DFT results

Q: What does r²SCAN+rVV10 give for a freestanding HfO2 membrane with (001) faces and 12 cation layers, derived from the polar oIII polymorph (Pca2_1) (polar direction c, 26 Å² surface cell with 1 H⁺ attached to the negative face and 1 OH⁻ to the positive face) (remark: not checked against measurements)?
A: The interlayer spacing between cation layers 7 and 8 (numbered from the positively polarized surface) is 2.513 angstrom, the interlayer spacing between cation layers 8 and 9 (numbered from the positively polarized surface) is 2.514 angstrom, the interlayer spacing between cation layers 9 and 10 (numbered from the positively polarized surface) is 2.512 angstrom, the interlayer spacing between cation layers 10 and 11 (numbered from the positively polarized surface) is 2.529 angstrom and the interlayer spacing between cation layers 11 and 12 (numbered from the positively polarized surface) is 2.487 angstrom.

Q: What does r²SCAN+rVV10 give for an M-phase (P21/c) Hf0.5Zr0.5O2 (110) film with 8 layers of metal ions and vacuum on both sides (ordered in alternate Hf and Zr planes, both in-plane lattice constants strained by -3%, zero adsorbate coverage) (remark: not checked against measurements)?
A: The cation interlayer distance d_7,8, counted from the higher-vacuum-level face is 1.360 angstrom.

Q: What does r²SCAN+rVV10 give for a freestanding ZrO2 membrane with (011) faces and 8 cation layers, derived from the polar oIII polymorph (Pca2_1) (clean slab at -3% equibiaxial strain, polar axis along [001], surfaces named for the initial (as-cut) polarization direction) (remark: not checked against measurements; the film left that phase as it relaxed, and what it became depends on the search)?
A: The interlayer spacing between cation layers 7 and 8 (numbered from the positively polarized surface) is 1.241 angstrom.